According to r2SCAN+rVV10, wurtzite GaN with Sc on 29.2% of the cation sites (stress-free, one quasi-random Ga34Sc14N48 cell, uniform polarization reversal through the layered hexagonal structure) (remark: not checked against measurements) has a switching barrier of 234.9 meV per formula unit and an energy of the reversed state relative to the start, with the dopants left in place of 1.3 meV per formula unit.

According to HSE06 on r2SCAN+rVV10 geometries, scandium-doped wurtzite AlN (20.8% of cation sites) (stress-free, single Al38Sc10N48 special quasirandom structure, lowest-barrier path found without constraints for polarization reversal in 48 formula units) (remark: not checked against measurements) has a switching barrier of 75.4 meV per formula unit.

According to r2SCAN+rVV10, polar orthorhombic (Pca21) ZrO2 with Ca on 3.12% of the cation sites and compensating vacancies on 1.56% of the O sites ((001) film at +3% biaxial strain, one quasi-random Zr31CaO63 cell, lowest unconstrained path found for polarization reversal in 32 formula units) (remark: not checked against measurements; the path passes a structure below both polar states; its saddle is one of uniform reversal) has a switching barrier of 7.6 meV per formula unit.

At the PBEsol level, chromium-doped wurtzite AlN (25% of cation sites) (stress-free, single Al36Cr12N48 special quasirandom structure, lowest-barrier path found without constraints for polarization reversal in 48 formula units) (remark: not checked against measurements; a structure has almost no gap, so the k-mesh may be too coarse; an electronic state is unsure) shows a switching barrier of 87.3 meV per formula unit.

According to r2SCAN, wurtzite-structure AlN containing 4.17 at.% magnesium and 2.08 at.% vanadium relative to total cations (stress-free, single Al45Mg2VN48 special quasirandom structure, lowest-barrier path found without constraints for polarization reversal in 48 formula units) (remark: not checked against measurements) has a switching barrier of 84.4 meV per formula unit.

According to PBEsol, polar orthorhombic (Pca21) Hf0.5Zr0.5O2 with Pb on 3.12% of the cation sites and compensating vacancies on 1.56% of the O sites (stress-free, one quasi-random Zr16Hf15PbO63 cell, uniform polarization reversal with the polar and spacer layers swapping roles) (remark: not checked against measurements; another path to the same state is lower) has a switching barrier of 97.5 meV per formula unit.

At the HSE06 on r2SCAN+rVV10 geometries level, Sc-doped polar orthorhombic ZrO2 (Pca2₁) with Sc on 6.25% of cation sites and charge-compensating vacancies on 1.56% of O sites (ε = -3% (biaxial), (001) film, Zr30Sc2O63 SQS supercell, uniform P reversal, oxygen moving across the cation planes via a Pbcm structure) (remark: not checked against measurements) shows a switching barrier of 122.3 meV per formula unit.

At the PBEsol level, Pca2₁ ZrO2 with an uncompensated oxygen-vacancy concentration of 6.25% of the O sublattice (stress-free Zr32O60 supercell, uniform ferroelectric switching through the tetragonal phase) (remark: not checked against measurements; probably an upper bound) shows a switching barrier of 45.3 meV per formula unit.

At the LDA level, polar orthorhombic (Pca21) HfO2 with Ca on 3.12% of the cation sites and compensating vacancies on 1.56% of the O sites ((001) film at -3% biaxial strain, one quasi-random Hf31CaO63 cell, uniform polarization reversal through the tetragonal structure) (remark: not checked against measurements) shows a switching barrier of 62.2 meV per formula unit, an energy of the reversed state relative to the start, with the dopants left in place of 23.0 meV per formula unit and a spontaneous polarization (half the charge switched along c) of 59.5 μC/cm².

At the PBEsol level, wurtzite-structure AlN containing 25 at.% magnesium and 12.5 at.% tantalum relative to total cations ((0001) film, ε_xx = ε_yy = -1%, single SQS cell (Al30Mg12Ta6N48), lowest unconstrained switching pathway found, 48 f.u. switched) (remark: not checked against measurements) shows a switching barrier of 61.7 meV per formula unit.

According to r2SCAN+rVV10, La-doped polar orthorhombic Hf0.5Zr0.5O2 (Pca2₁) with La on 6.25% of cation sites and charge-compensating vacancies on 1.56% of O sites ((001) epitaxial film, biaxial strain of -3%, alloy modelled by one Hf15Zr15La2O63 SQS, spatially uniform switching via a tetragonal structure) (remark: not checked against measurements; the tetragonal structure is distorted) has a switching barrier of 67.6 meV per formula unit, an energy of the reversed state relative to the start, with the dopants left in place of 53.9 meV per formula unit and a spontaneous polarization (half the charge switched along c) of 54.4 μC/cm².

According to r2SCAN, ytterbium-doped wurtzite GaN (16.7% of cation sites) (zero stress, single Ga40Yb8N48 SQS, homogeneous polarization switching via the nonpolar h-BN-like phase) (remark: not checked against measurements) has a switching barrier of 360.8 meV per formula unit, an energy of the reversed state relative to the start, with the dopants left in place of 1.8 meV per formula unit and a spontaneous polarization (half the charge switched along c) of 121.8 μC/cm².

At the r2SCAN+rVV10 level, HfO2 (Pca2₁) ((101) film, in-plane biaxial strain -2%, best (lowest) unconstrained path found for reversing P in 32 f.u.) (remark: not checked against measurements; the saddle is unconfirmed; its saddle is one of uniform reversal) shows a switching barrier of 46.9 meV per formula unit.

At the r2SCAN level, Pca2_1 Hf0.5Zr0.5O2:(La,Si) with 6.25% La and 3.12% Si on the cation sublattice and 1.56% charge-compensating V_O on the O sublattice (stress-free, single Zr15Hf14La2SiO63 special quasirandom structure, lowest-barrier path found without constraints for polarization reversal in 32 formula units) (remark: not checked against measurements) shows a switching barrier of 16.5 meV per formula unit.

According to LDA, wurtzite-structure AlN containing 8.33 at.% calcium and 8.33 at.% silicon relative to total cations ((0001) layer under equibiaxial strain of -1%, one Al40Ca4Si4N48 special quasi-random cell, domain-wall-free polarity inversion through the h-BN-like layered structure) (remark: not checked against measurements) has a switching barrier of 508.9 meV per formula unit, an energy of the reversed state relative to the start, with the dopants left in place of 1.5 meV per formula unit and a spontaneous polarization (half the charge switched along c) of 138.8 μC/cm².

According to HSE06 on r2SCAN+rVV10 geometries, polar orthorhombic (Pca21) ZrO2 with Ce on 12.5% of the cation sites, with the dopants filling adjacent cation planes in turn, normal to the polar phase's b axis (stress-free, Zr28Ce4O64 cell, uniform polarization reversal with the polar and spacer layers swapping roles) (remark: not checked against measurements) has a switching barrier of 21.2 meV per formula unit.

According to r2SCAN, silicon-doped HfO2 in the polar Pca2_1 phase, Si on 6.25% of cation sites ((001) film, ε_xx = ε_yy = -1%, single SQS cell (Hf30Si2O64), lowest unconstrained switching pathway found, 32 f.u. switched) (remark: not checked against measurements; the path passes a structure below both polar states) has a switching barrier of 12.0 meV per formula unit.

According to LDA, polar orthorhombic (Pca21) HfO2 with Al on 12.5% of the cation sites, Ti on 6.25% of the cation sites and compensating vacancies on 3.12% of the O sites (stress-free, one quasi-random Hf26Al4Ti2O62 cell, uniform polarization reversal with the polar and spacer layers swapping roles) (remark: not checked against measurements; the polar phase is strongly distorted) has a switching barrier of 37.4 meV per formula unit, an energy of the reversed state relative to the start, with the dopants left in place of 7.3 meV per formula unit and a spontaneous polarization (half the charge switched along c) of 46.1 μC/cm².

At the PBEsol level, titanium-doped HfO2 in the polar Pca2_1 phase, Ti on 6.25% of cation sites ((001) epitaxial film, biaxial strain of -3%, alloy modelled by one Hf30Ti2O64 SQS, spatially uniform switching via a tetragonal structure) (remark: not checked against measurements; the tetragonal structure is no minimum here, so the path may pass by others) shows a switching barrier of 90.1 meV per formula unit, an energy of the reversed state relative to the start, with the dopants left in place of 2.0 meV per formula unit and a spontaneous polarization (half the charge switched along c) of 65.1 μC/cm².

According to r2SCAN, yttrium-doped wurtzite Al0.75Sc0.25N (8.33% of cation sites) ((0001) layer under equibiaxial strain of +2%, one Al32Sc12Y4N48 special quasi-random cell, domain-wall-free polarity inversion through the h-BN-like layered structure) (remark: not checked against measurements) has a switching barrier of 169.1 meV per formula unit and an energy of the reversed state relative to the start, with the dopants left in place of 13.2 meV per formula unit.

At the HSE06 on r2SCAN+rVV10 geometries level, wurtzite GaN doped with Sc (41.7% of all cation sites), with the dopants restricted to alternating c-planes (unstressed, Ga28Sc20N48 simulation cell, collective (uniform) polarization switching through a layered hexagonal intermediate structure) (remark: not checked against measurements) shows a switching barrier of 160.3 meV per formula unit.

At the r2SCAN+rVV10 level, scandium-doped wurtzite GaN (33.3% of cation sites) ((0001) film, ε_xx = ε_yy = +1%, single SQS cell (Ga32Sc16N48), lowest unconstrained switching pathway found, 48 f.u. switched) (remark: not checked against measurements) shows a switching barrier of 79.9 meV per formula unit.

At the r2SCAN+rVV10 level, Sr-doped polar orthorhombic Hf0.5Zr0.5O2 (Pca2₁) with Sr on 3.12% of cation sites and charge-compensating vacancies on 1.56% of O sites (zero stress, single Zr16Hf15SrO63 SQS, homogeneous polarization switching via Pbcm, O ions crossing the cation planes) (remark: not checked against measurements) shows a switching barrier of 145.7 meV per formula unit, an energy of the reversed state relative to the start, with the dopants left in place of 0.8 meV per formula unit and a spontaneous polarization (half the charge switched along c) of 65.2 μC/cm².

At the r2SCAN+rVV10 level, polar orthorhombic (Pca21) Hf0.5Zr0.5O2 with V on 6.25% of the cation sites and N on 3.12% of the anion sites (stress-free cell, one SQS of composition Hf15Zr15V2O62N2, uniform +P to -P reversal, polar ↔ spacer layers) (remark: not checked against measurements; another path to the same state is lower) shows a switching barrier of 68.8 meV per formula unit.

According to PBEsol, scandium-doped wurtzite AlN (16.7% of cation sites) (stress-free, single Al40Sc8N48 special quasirandom structure, lowest-barrier path found without constraints for polarization reversal in 48 formula units) (remark: not checked against measurements) has a switching barrier of 73.8 meV per formula unit.

According to PBEsol, Pca2_1 ZrO2:(La,Gd) with 3.12% La and 3.12% Gd on the cation sublattice and 1.56% charge-compensating V_O on the O sublattice (stress-free cell, one SQS of composition Zr30LaGdO63, uniform +P to -P reversal, polar ↔ spacer layers) (remark: not checked against measurements) has a switching barrier of 36.4 meV per formula unit, an energy of the reversed state relative to the start, with the dopants left in place of 17.5 meV per formula unit and a spontaneous polarization (half the charge switched along c) of 47.8 μC/cm².

At the r2SCAN+rVV10 level, Sn-doped wurtzite Zn0.67Mg0.33O with Sn on 2.08% of cation sites and charge-compensating vacancies on 2.08% of cation sites (stress-free, single Zn30Mg16SnO48 special quasirandom structure, lowest-barrier path found without constraints for polarization reversal in 48 formula units) (remark: not checked against measurements) shows a switching barrier of 19.5 meV per formula unit.

According to PBEsol, Mg-doped polar orthorhombic ZrO2 (Pca2₁) with Mg on 3.12% of cation sites and charge-compensating vacancies on 1.56% of O sites ((111) epitaxial film, biaxial strain of +3%, alloy modelled by one Zr31MgO63 SQS, spatially uniform switching where the spacer layers turn polar and the polar layers turn into spacers) (remark: not checked against measurements; the polar phase is strongly distorted) has a switching barrier of 18.4 meV per formula unit, an energy of the reversed state relative to the start, with the dopants left in place of 11.5 meV per formula unit and a spontaneous polarization (half the charge switched along c) of 36.6 μC/cm².

At the r2SCAN+rVV10 level, polar orthorhombic (Pca21) ZrO2 with Y on 6.25% of the cation sites and Ta on 6.25% of the cation sites ((001) epitaxial film, biaxial strain of 0%, alloy modelled by one Zr28Y2Ta2O64 SQS, spatially uniform switching via a tetragonal structure) (remark: not checked against measurements; probably an upper bound) shows a switching barrier of 39.6 meV per formula unit.

According to r2SCAN+rVV10, indium-doped wurtzite AlN (8.33% of cation sites) ((0001) film, ε_xx = ε_yy = +2%, single SQS cell (Al44In4N48), lowest unconstrained switching pathway found, 48 f.u. switched) (remark: not checked against measurements) has a switching barrier of 85.6 meV per formula unit.

At the r2SCAN+rVV10 level, polar orthorhombic (Pca21) Hf0.5Zr0.5O2 with Sc on 6.25% of the cation sites and Ta on 6.25% of the cation sites (stress-free, single Hf14Zr14Sc2Ta2O64 special quasirandom structure, lowest-barrier path found without constraints for polarization reversal in 32 formula units) (remark: not checked against measurements) shows a switching barrier of 54.3 meV per formula unit.

According to PBEsol, wurtzite AlN with La on 8.33% of the cation sites ((0001) film at -3% biaxial strain, one quasi-random Al44La4N48 cell, lowest unconstrained path found for polarization reversal in 48 formula units) (remark: not checked against measurements) has a switching barrier of 61.2 meV per formula unit.